r²SCAN+D3(BJ)-ATM run on ordered Cd0.75Hg0.25S0.75Te0.25 in Cm, No. 8 (remark: doubtful) finished: hole mass (harmonic mean over directions) = 0.237 m_e
DFT-HSE06 run on CaZnAgIn in F-43m, No. 216 finished: elastic constant C44 = 32.21 GPa, Poisson's ratio (Hill average) = 0.312, longitudinal speed of sound in a polycrystal = 3.579 km/s, transverse speed of sound in a polycrystal = 1.871 km/s, elastic Debye temperature = 224.6 K
r²SCAN+D3(BJ) run on AuGaSeS in C2 finished: volume = 24 Å³ per atom
DFT-PBEsol run on Cd3SSeTe in Imm2, No. 44 finished: volume = 29 Å³ per atom
DFT-r2SCAN run on Ca3GaAsO3 in P63/mmc finished: theoretical band gap = 1.2 eV
DFT-PBEsol run on AgInSeS in I212121 finished: volume = 25 Å³ per atom
DFT-PBEsol run on ScAgSSe in Cm, No. 8, biaxially strained by -2% in the (010) plane finished: theoretical smallest direct gap = 1.117 eV
DFT-PBEsol run on HfTaIn4 in P4/mmm finished: density of states within about 0.4 eV of the Fermi level = 0.483 states/eV per atom, highest zone-centre vibration of the computed cell = 173.2 cm⁻¹, energy of mixing from HfIn2 and TaIn2 in the P4/mmm structure = -5.587 meV/atom
r²SCAN+D3(BJ) run on Al3PSb2 in Imm2 finished: theoretical smallest direct gap = 1.175 eV
DFT-r2SCAN run on In4Al3Sb6As in R3m (remark: doubtful: the gap is so narrow that the bands may be crossed or inverted) finished: theoretical band gap = 0.0 eV
PET-MAD-S 1.6 (machine-learned potential) run on HfAgZn4 in P4/mmm, No. 123 finished: lowest optical phonon at the zone centre (negative if imaginary) = 72.70 cm⁻¹
WC run on VCr3B2 in Fmm2, No. 42 finished: density of states within about 0.2 eV of the Fermi level = 0.834 states/eV per atom
DFT-r2SCAN run on NbNiGe in P63mc, No. 186 finished: resistivity times mean free path, ρλ (along c) = 8.985 10⁻¹⁶ Ω m²
SG4 run on Sn6STe5 in P-3m1, No. 164, under 4 GPa finished: lowest optical phonon at the zone centre (negative if imaginary) = 41.18 cm⁻¹
DFT-r2SCAN run on La2CoRhSi6 in Amm2, No. 38 finished: volume = 17 Å³ per atom
PET-OMat-S (machine-learned potential) run on Na2LiSbS4 in P-42m, No. 111 (remark: without LO-TO splitting) finished: highest zone-center phonon = 397 cm⁻¹